DFT results

crystal & symmetry & system & method & remark & result \\
\hline
clean (111) surface of copper & - & reaction [C4H9S]* + AlCl3 → Cl* + [C4H9S]AlCl2* at a full inhibitor layer of butanethiol (bound by BuSH → C4H9S* + ½ H2; 6.1 per nm²), less one molecule per cell,, 10 Pa gas pressure, 1.48 nm² cell & transition-state theory on rev-vdW-DF2//r2SCAN+rVV10 & not checked against measurements; from a constrained structure, not a true saddle; the product can fall back, so it assumes a further step that takes 1 s; the top may be a constrained point on the way into the layer; with estimated vibrations & log10 of the net rate per site in s⁻¹, ignoring competing reactions (150 °C) -3.2; log10 of the net rate per site in s⁻¹, ignoring competing reactions (250 °C) -4.9; log10 of the net rate per site in s⁻¹, ignoring competing reactions (350 °C) -6.1 \\
hydroxylated α-Al2O3(0001), with 15.3 bridging OH per nm² & - & band of the O-H stretch of OH bonded to two Al (the lower in wavenumber of 2 such; one mode per cell) at the reacting site before the step O-H* + SiH2Cl2 → O-SiH2Cl* + HCl, 1.4 nm² cell & r2SCAN+rVV10 & such values missed their lab check in r2SCAN+rVV10 & harmonic wavenumber 3806 cm-1; anharmonic wavenumber (Morse estimate) 3619 cm-1; harmonic wavenumber with D in place of H 2769 cm-1 \\
tetragonal (P42/nmc) Hf$_{0.5}$Zr$_{0.5}$O$_{2}$ doped with 6.25 at.% Ti (cation basis) & - & coherent with the (001) plane of the polar phase at 0% biaxial strain, in its own most stable orientation, one SQS supercell (Hf$_{15}$Zr$_{15}$Ti$_{2}$O$_{64}$) & r2SCAN meta-GGA & not checked against measurements; the tetragonal cell is distorted, and is tetragonal only on average & mean optical permittivity 4.92 \\
reaction MoH2Cp2* + H* → MoH2(Cp)* + CpH* on Mo(110) precovered with 4.6 H per nm² & - & surface cell area 1.75 nm² & rev-vdW-DF2 & this method missed its lab check on clean surfaces' barriers; the barrier may be too low, as DFT didn't follow the whole path; DFT didn't follow the whole path & activation barrier from the separately adsorbed reactants 1.16 eV \\
cubic carbon & #227 & substitutional Cu ($\mathrm{Cu_{C}}$), charge +1, spin 1, about C3v symmetry, nucleus: C with 4 C at 1.49 to 1.56 Å, 2.57 Å from the atom with the most spin, mean of 6 alike & HSE06 hybrid DFT & - & isotropic ¹³C hyperfine coupling a -5.35 MHz; axial ¹³C hyperfine coupling b (A∥ = a + 2b) 1.29 MHz; net spin on the atom (in its Voronoi cell) 0.011 electrons; net s spin on the atom (in its PAW sphere) -0.002 electrons \\
TiI$_{2}$ + H → TiI + HI reaction with all species adsorbed on N/Ti-terminated TiN(100) & - & - & harmonic transition-state theory on r2SCAN+rVV10//rev-vdW-DF2 & the same calculation in rev-vdW-DF2 missed its lab check on barriers; the saddle is mainly another motion than the bond's breaking & log10 of the forward rate constant in s⁻¹ (200 °C, per site at unit coverages) -15.7; log10 of the forward rate constant in s⁻¹ (300 °C, per site at unit coverages) -10.6; log10 of the forward rate constant in s⁻¹ (400 °C, per site at unit coverages) -7.0; log10 of the backward rate constant in s⁻¹ (300 °C, per site at unit coverages) 11.4 \\
bare W(110) & - & reaction Ru(tmm)(CO)3 → C7H5O3Ru* + H* (by C-H scission; Ru(tmm)(CO)3 = tricarbonyl(trimethylenemethane)ruthenium) at a full inhibitor layer of butanethiol (bound by BuSH → C4H9* + S* + ½ H2; 2.7 per nm²), less one molecule per cell,, 1.48 nm² cell, gas at 10 Pa & transition-state theory on r2SCAN+rVV10 & not checked against measurements; a lower path may exist; from a constrained structure, not a true saddle; no path to this product was searched; other bonds change too; the inhibitors move aside, over an unknown barrier; the top may be a constrained point on the way into the layer; with estimated vibrations & log10 of the net rate per site in s⁻¹, ignoring competing reactions (150 °C) -23.6; log10 of the net rate per site in s⁻¹, ignoring competing reactions (250 °C) -16.6; log10 of the net rate per site in s⁻¹, ignoring competing reactions (350 °C) -11.7 \\
wurtzite AlN with Zn on 18.8% of the cation sites and compensating vacancies on 6.25% of the N sites & - & stress-free, one quasi-random Al39Zn9N45 cell, single domain & r2SCAN+rVV10 & not checked against measurements & elastic constant C11 320 GPa; elastic constant C12 123 GPa; elastic constant C13 100 GPa; elastic constant C33 304 GPa; elastic constant C44 93 GPa \\